## Sb8Te7S5, sheet
PBE+D3 results
remark: doubtful: it includes the strain energy of another functional's geometry
ΔE_mix vs. isostructural 2D Sb₂Te₃ and 2D Sb₂S₃: 38.49 meV/atom